MoRu3Ge3Si (#146) / DFT-r2SCAN / volume: 14.2 Å³/atom